{"compound": "the gas-phase dissociative ionization e⁻ + MoCl3Br → MoCl2Br⁺ + Cl + 2 e⁻", "method": "ωB97M-V//ωB97X-D3(BJ)", "remark": "not checked against measurements", "thermochemical onset at 0 K [eV]": 12.32}